When Sn3Sb2As (I4/mmm, no. 139) is calculated with DFT-PBEsol, the elastic modulus C33 is 142.9 GPa, the elastic modulus C44 is 17.75 GPa, the isotropic Poisson ratio (VRH) is 0.292, the longitudinal wave velocity of the polycrystalline aggregate is 3.830 km/s, the isotropic aggregate V_S is 2.077 km/s and the Debye temperature from elastic constants is 231.0 K. When a sheet of Cu2MoCl6 (R-3, no. 148) (number of layers: 1) is calculated with rev-vdW-DF2, the work function Φ is 5.8 eV. We ran HSE12s on a (100)-oriented surface of Pt4Pd3Sb (I4/mmm, no. 139) (4.0 Å thin film) (remark: doubtful: it includes the strain energy of another functional's geometry) and found that its surface energy γ is 1.6 J m-2. When a (001) film of BaCuSe2 (ca. 9 Å thick, in the ordered crystal's own setting, outermost Se sites occupied by S) is calculated with DFT-HSE06, the work function Φ is 5.0 eV. When the (100) surface of PrCo2Si2 (I4/mmm) (3.9 Å film) is calculated with DFT-PBEsol, the total magnetic moment per atom is 0.2 Bohr magnetons per atom. When a neutral W-on-Ru antisite (next to 8 Ru, 2 Ta and 2 W) in TaWRu6 (P4/mmm) (32-atom cell, from the pure elements) is calculated with DFT-PBEsol, the energy of formation is 0.6 eV. When a Ti-for-Ru substitution in fcc RuH (substitution level 1/16) is calculated with DFT-HSE06, the D(E) averaged from about 0.4 eV below to about 0.4 eV above E_F is 0.427 states/eV per atom. We ran DFT-PBEsol on Y9Zn2Ga (Cmmm, no. 65) and found that its calculated band-gap energy is 0.0 eV. When the (110) surface of Rh8Ni (I4/mmm) (11.3 Å film) is calculated with r²SCAN+rVV10, the surface energy γ is 3.0 J m-2. When a (11-20)-oriented surface of WMo2AlN4 (P3m1, no. 156) (4.4 Å thin film) is calculated with DFT-PBEsol (remark: doubtful: a missing or small moment may come from starting with too little spin, or none), the D(E) averaged from about 0.2 eV below to about 0.2 eV above E_F is 0.283 states/eV per atom. When Hf4GaSnN2 (P-6m2, no. 187) is calculated with DFT-PBEsol, the D(E) averaged from about 0.4 eV below to about 0.4 eV above E_F is 0.347 states/eV per atom. When InAl6N7 (Imm2, no. 44) is calculated with vdW-DF2, the formation enthalpy is -1.3 eV per atom. When a (11-20)-oriented surface of RuPt (P-6m2, no. 187) (5.5 Å thin film) is calculated with DFT (LDA) (remark: doubtful: it includes the strain energy of another functional's geometry), the surface energy γ is 2.9 J m-2. We ran DFT-HSE06 on S substituting for Se in AgCuIn2Se4 (I-42m) (1 in 16) and found that its substitution energy E_sub is 0.0 eV. When the (100) surface of Fe5Co3 (I4/mmm) (7.9 Å film) is calculated with HISS (remark: doubtful: the cells may be in different spin or electronic states, so their differences needn't come from the stated change), the work function Φ is 4.3 eV. When TiFe2Co5 (I4/mmm) is calculated with DFT-PBEsol, the K_0 is 221 GPa.